Calculated properties

Experiment gives Ti0.25Nb0.75 (alloy, Im-3m) a superconducting temperature of 9.93 K (nominal composition, magnetic). isotropic Eliashberg theory in PBEsol gives TiNb3 (#71) an isotropic Eliashberg Tc of 17.0 K.
DFT (r2SCAN) predicts that Re8RuOs (#38) has a modulus of rigidity (G) of 198 GPa and a Young's modulus of elasticity of 509 GPa.
Boltzmann equation in r2SCAN predicts that Mg5Sc2O8 (#139) (temperature: 300) has a r2SCAN direction-averaged lattice thermal conductivity κL at 300 K of 10.6 W m-1 K-1, a lowest principal lattice thermal conductivity at 300 K from the phonon Boltzmann equation with r2SCAN force constants of 10.07 W m-1 K-1, a max-to-min anisotropy ratio of the phonon thermal conductivity at 300 K from r²SCAN BTE calculations of 1.08, an average phonon broadening relative to mode frequency at 300 K from the BTE with the r2SCAN functional of 1.66 % and a r2SCAN BTE coherent share of κ_lat at 300 K of 6.93 %.
Boltzmann equation in r2SCAN predicts that BeGeB2N4 (#121) (temperature: 300) has an orientation-averaged phonon thermal conductivity at 300 K from r²SCAN Boltzmann transport calculations of 116.04 W m-1 K-1, a κ_lat along the lowest-conductivity axis (T = 300 K, r²SCAN) of 112 W m-1 K-1, a max-to-min anisotropy ratio of the phonon thermal conductivity at 300 K from r²SCAN BTE calculations of 1.10, an average phonon broadening relative to mode frequency at 300 K from the BTE with the r2SCAN functional of 0.21 % and a r2SCAN BTE coherent share of κ_lat at 300 K of 0.31 %.
r2SCAN+rVV10 gives RbErCdCl6 (P312) a bulk modulus B of 10 GPa.
r2SCAN, from the optical spectrum predicts that BaLaCu2O6 (Fm-3m) has a Drude plasma energy ħω_p of 4.47 eV.
r2SCAN+rVV10 gives K3Bi2InS6 (C2/m) a calculated density of 4.52 g/cm^3, an E_compound − E_competing phases of 12 meV atom⁻¹ and a cohesive energy (E_coh) of 3.42 eV atom⁻¹.
DFT (r2SCAN) gives PaNi4As2 (#136) an atomic volume of 14.0 Å³ per atom.